Formula; Symmetry; Theory; Result
Mg3HgSb8; C222; r2SCAN+rVV10; cell volume per atom 31.0 Å³/atom
B-niobium(V) oxide; -; DFT-r2SCAN; "lattice thermal conductivity along the a axis at 600 K from the Boltzmann transport equation with r2SCAN 3.71 W/mK; BTE-calculated b-direction phonon thermal conductivity κph at 600 K in r2SCAN 3.81 W/mK; lattice thermal conductivity κL in the c direction at 600 K from the phonon BTE with the r2SCAN functional 4.31 W/mK; MFP below which phonons contribute 50% of κ_lat at 600 K (r²SCAN, BTE) 11.2 nm; direction-averaged phonon thermal conductivity of the isotopically pure crystal at 600 K from the Boltzmann transport equation with r2SCAN 3.83 W/mK; four-phonon scattering rate of heat-carrying phonons normalized to their total rate at 600 K (Boltzmann equation, r2SCAN functional) 10.3 %"
Pb4MgSe5; I4; r2SCAN+rVV10; magnetic moment per atom 0.00 μB per atom
Cu2MnTi2O8; C2; r2SCAN+U; lowest optical phonon frequency at Γ 121 1/cm